Calculated properties

crystal & space group & system & theory & result \\
\hline
InSbTe2 & R3m & (11-20) surface, 4.3 Å film & DFT-PBEsol & electron affinity 3.70 eV \\
Zr6AuGa & Pm-3 & Zn substituting for Ga, 1 in 4 & hybrid DFT (HSE06) & ΔE_sub 0.99 eV \\